Calculated properties

We ran rev-vdW-DF2 on the reaction Ru(PF2)(PF3)2* → Ru(PF3)2* + PF2* on Ru(0001) (remark: this method missed its lab check) and found that its activation barrier relative to the adsorbed reactant is 0.69 eV.